According to HSEsol, the (010) surface plane of orthorhombic barium manganese tetrafluoride [Cmc21, no. 36] (d_slab = 7.5 Å) (remark: not the ground state) has a theoretical band gap of 4.46 eV.

According to HSE06, the (0001) surface plane of trigonal Mn2Ga2Si [P-3m1, no. 164] (d_slab = 10.0 Å) has a theoretical band gap of 0.00 eV.